DFT results

At the r2SCAN level, rhombohedral CoAl [R-3m, no. 166] shows a net moment of 0.54 μB per atom. According to PBE+U, orthorhombic Sr2NiSn3O9 [Fmm2, no. 42] has a net moment of 0.13 μB per atom. At the PBE level, cubic Co2FeTl [Fm-3m, no. 225] shows a net moment of 1.31 μB per atom. At the PBEsol level, rhombohedral Co3PtNi3 [R3m, no. 160] (+2% uniaxial deformation along [0001], cell otherwise fixed) shows a net moment of 1.03 μB per atom.